Computed values

r2SCAN+U gives rhombohedral VKCs2F6(01-12) surface [R-3m, #166] (terminated by a half-occupied layer of Cs, with F beneath) a surface energy of 0.41 J/m^2.
r²SCAN predicts that orthorhombic Al2EuGe(100) surface [Pnma, #62] (Ge-terminated, with EuAl beneath) has a surface energy of 1.15 J/m^2.
r²SCAN gives orthorhombic PdNi3Si4(120) surface [Pmm2, #25] (PdNi3Si4-terminated, with PdNi3Si4 beneath) a surface energy of 0.91 J/m^2.
r2SCAN+rVV10 gives orthorhombic In2Te(021) surface [Cmcm, #63] (Te-terminated, with In beneath) a surface energy of 0.42 J/m^2.